DFT results

* gas-phase bond fission of ZnCl₂(AsH₃) yielding ZnCl(AsH₃) + Cl: ωB97M-V//ωB97X-D3(BJ) (remark: not checked against measurements) bond dissociation energy D_0 4.51 eV
* vapor-phase Co(SiH₃)(CO)₄ splitting into neutral Co(CO)₄ and SiH₃ fragments: r2SCAN-D4//ωB97X-D3(BJ) (remark: not checked against measurements; the double hybrid and the other functionals disagree) bond dissociation energy D_0 2.50 eV
* gas-phase dissociation IrCp(PH3) → Ir(PH3) + Cp: PBE0-D3(BJ)//ωB97X-D3(BJ) (remark: not checked against measurements) bond dissociation energy D_0 3.27 eV
* gas-phase dissociation BF3(SMe2) → BF2(SMe2) + F: PBE0-D3(BJ)//ωB97X-D3(BJ) (remark: not checked against measurements) bond dissociation energy D_0 6.96 eV
* gas-phase bond fission of SiHClBrI yielding SiHClI + Br: B2GP-PLYP-D3(BJ)//ωB97X-D3(BJ) (remark: not checked against measurements) bond dissociation energy D_0 3.81 eV
* gas-phase dissociation BiMe3 → BiMe2 + CH3: r2SCAN-D4//ωB97X-D3(BJ) (remark: not checked against measurements) bond dissociation energy D_0 1.98 eV
* gas-phase bond fission of CHBr₂ yielding CBr₂ + H: CCSD(T)//ωB97X-D3(BJ) (remark: not checked against measurements) bond dissociation energy D_0 3.67 eV
* gas-phase dissociation Ru(EtCp)(CO)2 → Ru(CO)2 + EtCp: ωB97M-V//ωB97X-D3(BJ) (remark: not checked against measurements) bond dissociation energy D_0 4.17 eV
* gas-phase dissociation NbMe5 → NbMe4 + CH3: ωB97M-V//ωB97X-D3(BJ) (remark: not checked against measurements) bond dissociation energy D_0 1.86 eV
* gas-phase bond fission of C₂F₅I yielding CF₂ICF₂ + F, parent molecule: pentafluoroiodoethane: B2GP-PLYP-D3(BJ)//ωB97X-D3(BJ) (remark: not checked against measurements) bond dissociation energy D_0 5.12 eV
* gas-phase dissociation Ru(C2Me2)(CO)4 → Ru(CO)4 + MeC≡CMe, C2Me2: 2-butyne: r2SCAN-D4//ωB97X-D3(BJ) (remark: not checked against measurements) bond dissociation energy D_0 1.13 eV
* the gas-phase dissociation TaCl4(O2CH) → TaCl4 + O2CH: PBE0-D3(BJ)//ωB97X-D3(BJ) (remark: not checked against measurements) bond dissociation energy D_0 4.06 eV